Simulation summary

| Formula | Symmetry | Method | Remark | Formation energy [eV/atom] |
|---|---|---|---|---|
| ordered PbZr0.5Ti0.5O3 | I4mm, tetragonal | LAK | - | -2.8 |
| Sc4YInN6 | C2/m | LDA | doubtful: it includes the strain energy of another functional's geometry | -1.9 |
| ordered In0.25Ga0.25Al0.5P | Pm, monoclinic | PBE+D4 | doubtful: the cell isn't fully relaxed | -0.4 |
| Sr2ZrRuO6 | P4/mmm, tetragonal | PBE | not the ground state; doubtful: it includes the strain energy of another functional's geometry | -2.5 |
| Pt6GaBi | P4/mmm, tetragonal | LDA | doubtful: it includes the strain energy of another functional's geometry | -0.2 |
| ordered CdS0.25Te0.75 | Pm, monoclinic | PBEsol | - | -0.3 |
| PbZn2SeTe2 | Imm2, orthorhombic | MACE-MPA-0 (machine-learned potential) | - | -0.4 |
| ZrReS2Te2 | P-6m2, hexagonal | PBE+D3(BJ) | - | -0.7 |
| CdPbSSe | Cm, monoclinic | PET-OMat-S (machine-learned potential) | - | -0.5 |
| CoNiGeSi | Pmm2 | PET-OMat-S (machine-learned potential) | - | -0.3 |
| TiGeSi | Fdd2, orthorhombic | PBE | - | -0.5 |
| PdNiZnAg | Cm, monoclinic | LDA | doubtful: it includes the strain energy of another functional's geometry | 0.0 |